Computed values

Ni(111) on SrHfO3(001) (orthorhombic perovskite structure) / r²SCAN+rVV10 / interface spacing: 1.74 Å
β-AlIn0.25Ga0.75O3/β-Al0.25Ga1.75O3 on β-Al1.25Ga0.75O3(−201) / a dielectric-dependent hybrid + SOC / CBM of β-Al0.25Ga1.75O3 relative to β-AlIn0.25Ga0.75O3: -0.374 eV / theoretical E_g(β-AlIn0.25Ga0.75O3): 5.856 eV / theoretical E_g(β-Al0.25Ga1.75O3): 5.501 eV
β-In0.5Al0.5GaO3–β-Ga2O3 heterointerface grown on β-In0.5Al0.5GaO3(001) / a dielectric-dependent hybrid + SOC / CBM of β-Ga2O3 relative to β-In0.5Al0.5GaO3: -0.088 eV / theoretical E_g(β-In0.5Al0.5GaO3): 4.664 eV / theoretical E_g(β-Ga2O3): 4.697 eV
Fm-3m CeO2(111) on P63/mmc BN(0001) / r²SCAN+rVV10 with HSE06 band edges / VBM of CeO2 relative to BN: -1.34 eV / CBM of CeO2 relative to BN: -3.38 eV